Q: What does r²SCAN+rVV10 give for orthorhombic La<sub>13</sub>Ga<sub>12</sub> (Immm, orthorhombic) (spin-unpolarized)?
A: The E<sub>f</sub> is -0.55 eV/atom.

Task: estimate the HSE06 hybrid DFT result for triclinic CsKPtTe<sub>3</sub> (P-1, triclinic).
Answer: computed smallest direct band-gap energy E<sub>g</sub>,dir 1.38 eV and bandgap calculated with spin–orbit coupling (SOC) 1.38 eV

Q: What does r2SCAN meta-GGA give for cubic RuP (P2<sub>1</sub>3, cubic)?
A: The modulus of rigidity (G) is 61 GPa and the modulus of elasticity is 160 GPa.

Q: What does r2SCAN meta-GGA give for monoclinic SrLuGaSiO<sub>6</sub> (P2<sub>1</sub>/c, monoclinic)?
A: The modulus of rigidity (G) is 58 GPa and the modulus of elasticity is 149 GPa.

Q: What does HSE06+D3 give for tetragonal BaWS<sub>4</sub> (I4<sub>1</sub>/a, tetragonal)?
A: The net magnetic moment μ is 0.00 Bohr magnetons per atom.

Q: What does HSE06 hybrid DFT give for monoclinic Li<sub>6</sub>InN<sub>3</sub> (Cc, monoclinic)?
A: The computed smallest direct band-gap energy E<sub>g</sub>,dir is 2.57 eV.

Q: What does r2SCAN meta-GGA give for GdMg11FeSi11O36 (P1) (remark: the magnetic order is undecided)?
A: The net magnetic moment μ is 0.03 Bohr magnetons per atom.

Task: estimate the r2SCAN meta-GGA result for tetragonal ZrZnGa<sub>2</sub> (I4/mmm, tetragonal).
Answer: cell volume per atom 16.9 Å3/atom

Q: What does r²SCAN+rVV10 give for triclinic Ag<sub>2</sub>ZnBe<sub>3</sub>Al<sub>2</sub>Te<sub>8</sub> (P1, triclinic)?
A: The E<sub>f</sub> is -0.41 eV/atom.

Task: estimate the HSE06 hybrid DFT result for Cd4B6O13 (I-43m).
Answer: computed smallest direct band-gap energy E<sub>g</sub>,dir 4.31 eV

Q: What does r2SCAN meta-GGA give for Tl3Nb4O12 (R-3m)?
A: The cell volume per atom is 15.7 Å3/atom.

Q: What does r2SCAN meta-GGA give for hexagonal WOs<sub>3</sub> (P6<sub>3</sub>/mmc, hexagonal)?
A: The incompressibility is 399 GPa.

Q: What does DD-RSH-CAM with spin-orbit coupling give for cubic Y<sub>3</sub>BiO<sub>6</sub> (Ia-3, cubic)?
A: The computed DD-RSH-CAM minimum direct gap minus fundamental gap is 0.00 eV.

Q: What does DFT (PBEsol) give for tetragonal SnPBr (P4<sub>1</sub>, tetragonal)?
A: The net magnetic moment μ is 0.00 Bohr magnetons per atom.

Task: estimate the the study of doping limits (r²SCAN+rVV10, against HSE06's band edges) result for tetragonal ZnBeSe<sub>2</sub> (I-42d, tetragonal).
Answer: lowest Fermi level attainable by p-type doping, referenced to the VBM -0.55 eV and upper limit of the Fermi level under n-type doping, measured down from the CBM 0.87 eV

Q: What does r2SCAN meta-GGA give for tetragonal K<sub>3</sub>CuO<sub>2</sub> (P4<sub>1</sub>2<sub>1</sub>2, tetragonal)?
A: The E<sub>f</sub> is -1.19 eV/atom.

Q: What does r2SCAN meta-GGA give for GdSiO3 (P21/c)?
A: The computed bandgap is 3.46 eV.

Q: What does r2SCAN meta-GGA give for the (150) surface of Zr6GeSi (P-4)?
A: The electron work function is 3.53 eV.

Task: estimate the DFT (PBEsol) result for tetragonal CaEr<sub>3</sub>Co<sub>7</sub>Si<sub>7</sub> (P4/nmm, tetragonal).
Answer: ρ 7.24 g/cc and density of states at the Fermi level 0.51 per eV per atom

Q: What does r²SCAN+rVV10 give for CuMg2InTe4 (I-4)?
A: The E<sub>f</sub> is -0.66 eV/atom.

Task: estimate the r2SCAN meta-GGA result for monoclinic CoRhGe<sub>2</sub> (P2<sub>1</sub>/c, monoclinic).
Answer: cell volume per atom 14.2 Å3/atom

Q: What does r2SCAN meta-GGA give for ReSbO5 (I-4)?
A: The net magnetic moment μ is 0.00 Bohr magnetons per atom.

Q: What does r2SCAN meta-GGA give for orthorhombic YSc<sub>2</sub>SbO<sub>7</sub> (Cmcm, orthorhombic)?
A: The net magnetic moment μ is 0.00 Bohr magnetons per atom.

Task: estimate the r2SCAN meta-GGA result for tetragonal LiMgSn<sub>2</sub>Ta<sub>3</sub>WO<sub>16</sub> (P-42<sub>1</sub>m, tetragonal).
Answer: Wulff-shape surface energy Σγ_hkl A<sub>hkl</sub>/ΣA_hkl 0.58 J/m², percentage of total facet area from the dominant form in the equilibrium morphology 66 %, flatness of the Wulff construction 3.8, elongation of the equilibrium crystal shape 1, Wadell sphericity of the Wulff polyhedron 0.67 and formation energy ΔE<sub>f</sub> for a 5 nm crystallite -2.555 eV/atom